Calculated properties

Task: estimate the rev-vdW-DF2 result for the band of the skeletal bend at N bonded to two C and Hf (mixed with the Hf-N stretch of N bonded to two C and Hf; rock of CH3 bonded to N; one mode per cell) at the reacting site after the step O-H* + HfCp(NMe2)3 → O-Hf(NMe2)3* + CpH on α-cristobalite SiO₂(101) with a single-silanol density of 4.9 nm⁻² (1.6 nm² surface cell) (remark: not checked against measurements; the product may have lower forms).
Answer: infrared band strength per cell for out-of-plane polarisation 0.1 km/mol

Task: estimate the HSE06 ΔSCF on r2SCAN+rVV10 geometries result for a surface Hf atom (bonded to 6 O; 0.8 Å below the adsorbate-free surface's top heavy atom) beside intact adsorbed H2O2 on clean monoclinic HfO₂(001) slab (coverage 0.95 × 10¹⁴ cm⁻²) (remark: its lab check passed, but had no case like this; the surface is metastable, as it has a lower form; its calibration, in a metal, may not carry over; at best metastable, as a reacted form is lower; a bond of the surface opens; less sure for a transition metal in a compound).
Answer: Hf 4f7/2 binding energy (referenced to the vacuum level of the adsorbate-free surface, calibrated to one measured line) 22.02 eV

Q: What does r2SCAN with semicore states give for a Zn atom (bonded to 4 O at 1.90 to 2.06 Å) in a-In-Zn-O (cation ratio In:Zn = 1:1) (defect-free quenched configuration #5) (remark: such values missed their lab check; a learned potential made the glass)?
A: The ⁶⁷Zn quadrupolar coupling constant C_Q is -24.9 MHz.

Task: estimate the ωB97M-V//ωB97X-D3(BJ) result for gaseous Cr(CO)5(PF3) (name: pentacarbonyl(trifluorophosphine)chromium).
Answer: E(cation, optimized) − E(cation, neutral geometry) -0.52 eV